First-principles data

Crystal & Space group & Case & Method & Remark & Result \\
\hline
rhombohedral Cd₄HgSe₅ & R3m & (112̄0) surface plane, thickness t = 6.5 Å & MGGAC & - & valence band maximum below the vacuum level 6.12 eV \\
monoclinic Ga₂Al₃As₅ & Cm & (010) surface plane, thickness t = 6.0 Å & r2SCAN+D3(BJ) & - & surface energy per unit area 1.00 J/m2 \\
HfSnS2 & R-3m & (10-10) surface, 10.0 Å film & HSE06 & - & work function φ 4.38 eV \\
alpha′-Ag₃In & - & ruthenium-for-silver substitution (Ru_Ag), sublattice concentration 1/24 & LDA & - & N(E) within ~0.4 eV of EF 0.373 states/eV per atom \\
CdAlSbS & R3m & (11-20) surface, 6.4 Å film & r2SCAN+SOC & doubtful: it includes the strain energy of another functional's geometry & surface energy per unit area 0.51 J/m2 \\
Sc7Rh2Se2 & Imm2 & - & PET-OMat-S (machine-learned potential) & - & polycrystalline shear modulus in the Voigt-Reuss-Hill approximation 35.17 GPa; VRH-averaged elastic modulus E 92.17 GPa; νH 0.310; longitudinal sound velocity vl (polycrystalline) 5.061 km/s; aggregate shear-wave velocity VS 2.654 km/s; ΘD (elastic) 322.9 K \\
tetragonal Sr₃Ni₄Sb₄ & I4̄2m & neutral antimony-on-nickel antisite (Sb_Ni), vs. pure elements, 33 atoms/cell & r2SCAN & - & formation energy 1.03 eV \\
monoclinic Mg₄Pt₅Sn₆ & Cm & neutral platinum vacancy defect (Vac_Pt) (site 1 of 5), vs. pure elements, 45 atoms/cell & r2SCAN & - & formation energy 2.35 eV \\